Computed values

layered hexagonal (held flat) AlN with In on 4.17% of the cation sites, stress-free, one quasi-random Al46In2N48 cell / r2SCAN+rVV10 / ECN of Al 4.6 / mean bond distance of Al to its bonded neighbours 1.948 Å / ECN of In 4.9 / mean bond distance of In to its bonded neighbours 2.125 Å / ECN of N 4.6 / mean bond distance of N to its bonded neighbours 1.952 Å
dissociation of adsorbed SiI₄ into adsorbed SiI₃ and an adsorbed I atom on Ni-terminated δ-Ni₂Si(100) (axes b < a < c) / harmonic transition-state theory on RPBE//rev-vdW-DF2 (remark: the saddle has no imaginary mode on a rigid slab; the barrier may be too low, as DFT didn't follow the whole path; it probably has a faster way to split; the saddle is mainly another motion than the bond's breaking) / 200 °C forward rate constant, log10(k/s⁻¹) 12.1 / 300 °C forward rate constant, log10(k/s⁻¹) 12.2 / 400 °C forward rate constant, log10(k/s⁻¹) 12.2 / base-10 logarithm of the per-site reverse rate constant in s⁻¹ at 300 °C and unit coverages -4.3 / reactive sticking coefficient at 300 °C (log10) -0.2
bare amorphous Al2O3, reaction SiMe3(NMe2) → SiC4H12N* + CH3* (SiMe3(NMe2) = (dimethylamino)trimethylsilane), 1.11 nm² cell / r2SCAN+rVV10 (remark: one patch of a glass that a learned potential made) / Bader partial charge on the reacting O atom in the transition-state structure -1.70 e / Bader partial charge on the reacting Al atom in the transition-state structure 2.56 e / Bader partial charge on the reacting Si atom in the transition-state structure 3.02 e / Bader partial charge on the reacting C atom in the transition-state structure -0.72 e
Si-O cleavage by aqueous OH⁻ etchant in a SiF₃-OB(OH)₂ cluster model of BSG (borosilicate glass), 3 additional explicit water molecules, 1 M etchant, associative mechanism / r2SCAN-D4/SMD//B3LYP-D4 (remark: this method missed its lab check) / Gibbs free energy of the product complex relative to the separated reactants at 25 °C -83.0 kJ mol⁻¹
N-incorporated SiO₂ on the polar surfaces of 4H-SiC, interstitial H (charge -1; 2.5 Å into the 4H-SiC from the interface at the Si face (0001) of 4H-SiC; nearest its centre are H at 0.0 Å, Si at 1.7 Å and Si at 1.8 Å) in a stack / PBEsol on HSE06 geometries (remark: atoms' shifts narrowly missed their lab check; one small model of the interface) / initial-state Si 2p binding energy shift due to the defect, for a single atom 1.7 Å from the defect centre -0.52 eV / initial-state ΔBE(Si 2p) due to the defect (single atom, lower ΔBE of 2 site types 1.8 Å from defect center) -0.54 eV / initial-state Si 2p core-electron binding energy shift (ΔCEBE) induced by the defect on one atom lying 1.8 Å from its centre, the higher in value of 2 classes at that radius -0.48 eV / initial-state Si 2p binding energy shift due to the defect, for a single atom 1.9 Å from the defect centre -0.46 eV / defect-induced C 1s core-level binding energy shift (initial-state approximation, mean of 3 atoms at 2.2 Å from the defect centre, lower-valued of 2 groups there) -0.62 eV / initial-state C 1s core-electron binding energy shift (ΔCEBE) induced by the defect on one atom lying 2.2 Å from its centre, the higher in value of 2 classes at that radius -0.57 eV
non-crystalline In–Ga–Zn oxide with [In]:[Ga]:[Zn] = 1:3:6, Zn atom (bonded to 5 O; 3.62 Å from the defect) at an O vacancy holding one H (charge +1; as H on metal; the missing O was bonded to 1 Ga and 2 Zn; nearest metals Ga at 1.8 Å, Zn at 1.9 Å, Zn at 2.3 Å, Zn at 2.6 Å and Ga at 3.3 Å) / LAK on r2SCAN geometries (remark: such values missed their lab check; a learned potential made the glass) / ⁶⁷Zn NQCC (C_Q) -3.0 MHz
In(CH3)3 on bare Ti(0001), coverage 0.84 per nm², reacted: split into InCH3 (on Ti) and 2 × CH3 (on Ti), 2 In-C bonds opened / vdW-DF2 (remark: the same calculation in r2SCAN+rVV10 missed its lab check; other products may be lower) / adsorption energy of the reacted state relative to the gas-phase molecule (negative if exothermic) -3.89 eV
SiHCl adsorbed on the (110) facet of tetragonal-phase MoSi₂ terminated by molybdenum and silicon / rev-vdW-DF2 (remark: some starts fell apart, so it may be short-lived) / adsorbate net charge from Bader charge analysis -0.46 e / adsorption-induced work function shift Δφ for a surface area of 1.25 nm² per adsorbate 0.24 eV / wavenumber of the stiffest harmonic adsorbate mode 1508 cm-1
α-cristobalite SiO2(101) with 4.9 single silanols per nm², C atom (in C6H15HfN2; bonded to 3 H and N; one of 2 alike) of the adsorbed product of the step O-Hf(NEtMe)3* → O-Hf(NEtMe)(NMeCHMe)* + HNEtMe (earlier: Hf(NEtMe)4 binds at O-H and loses NEtMe as HNEtMe), coverage 0.61 per nm² / r2SCAN on r2SCAN+rVV10 geometries (remark: the product may have lower forms) / ground-state partial charge on C from Bader analysis 0.44 e / Bader charge of C with the core hole (hole charge included) -0.72 e / extra electrons in the adsorbate's Bader volumes with the core hole relative to the ground state (overestimate of charge transfer) 0.11 / spread of the C 1s initial-state shifts across like atoms (highest minus lowest) 0.33 eV
otherwise H-saturated 4H-SiC(112̄0) surface, band of the Si-H stretch of SiH bonded to three C (the higher in wavenumber of 2 such; 2 modes per cell) at the reacting site after the step SiH4(g) → SiH3* + H* (at two bonded surface atoms (bare Si and bare C)), computational cell 1.1 nm² in area / DFT-PBEsol (remark: not checked against measurements; the product may have lower forms) / IR band intensity per simulation cell (electric field along the surface normal) 8.4 km/mol
monoclinic zirconium oxide, chlorine–magnesium defect pair (Cl_O–Mg_Zr), net charge +3, oxygen site of coordination number 3, defect symmetry C1 / RPBE at r2SCAN's lattice / average distance between the defect Cl atom and 2 neighboring O atoms 1.676 Å
bare W(110) slab, (cyclopentadienyl)tris(dimethylamido)hafnium adsorbed on a full inhibitor layer of butanal (bound by butanal → C4H7O* + ½ H2; 4.0 per nm²), less one molecule per cell,, 1.48 nm² slab cell, gas phase at 10 Pa / transition-state theory on r2SCAN+rVV10 (remark: not checked against measurements; with estimated vibrations) / log10 θ_eq of the intact molecule at 250 °C, neglecting reactions -6.0